Calculated properties

Calculations on Th2Zn17-type Y2Co17 with DFT-r2SCAN yield a density of states at the Fermi energy of 0.89 per eV per atom.
Calculations on tetragonal Ta2 Tc3 Zr1 (space group P4/mmm) with DFT-r2SCAN yield a density of states at the Fermi energy of 0.46 per eV per atom.